r2SCAN gives a neutral B vacancy (site 1 of 2) in MgScCo4B4 [P4/mmm] (40-atom cell) an avg. 1NN radial relaxation around the defect (+ outward, − inward) of 0.066 Å and a largest atomic shift in the host crystal of 0.205 Å. r2SCAN gives Y3Ga2Sn2 [C2/m] a Debye temperature derived from elastic moduli of 288.8 K. PBEsol gives a substitutional nitrogen impurity at the carbon site ($\mathrm{N_{C}}$) (9-fold site) in TiCrC [P-62m] (1 in 9) a lattice parameter a of 5.838 Å, a cell parameter along the c axis of 2.987 Å, a mean distance between the dopant and its 9 nearest neighbours of 2.284 Å and an atomic volume change ΔΩ/Ω$_0$ of -0.616 %. rMS-RPBEl predicts that a substitutional iron impurity at the gallium site ($\mathrm{Fe_{Ga}}$) (site 8 of 8) in Ga$_4$As$_3$Sb [P1] (1 in 16) (remark: doubtful: the moment doesn't fit the electron count, so bands are partly filled on this k-mesh) has a total spin moment m$_s$ of the cell of 3.323 μB and a largest local magnetic moment (spin contribution) of 3.160 μB.